r²SCAN+rVV10 predicts that amorphous aluminum magnesium silicon zirconium oxynitride (Al₀.₃Mg₀.₂₈Si₀.₂₇Zr₀.₁₅O₀.₆₂₈N₀.₆₂₈) (remark: a learned potential made the glass; this method failed its lab check; its conductivities tend to be low) has a κAF(100 K) of 0.479 W/m·K, a κAF(150 K) of 0.728 W/m·K, a κAF(200 K) of 0.909 W/m·K, a κAF(250 K) of 1.04 W/m·K, a κAF(400 K) of 1.26 W/m·K and a κAF(500 K) of 1.33 W/m·K.
r²SCAN gives In_Ga in amorphous gallium-oxygen (40 at.% Ga and 60 at.% O) (mean over sites, Fermi level at the valence band's top, against tetragonal In and α-Ga) (remark: the same calculation in HSE06 failed its lab check; a learned potential made the glass; only 2 of 6 sites gave a value) an E_form for charge state -1 of 4.63 eV.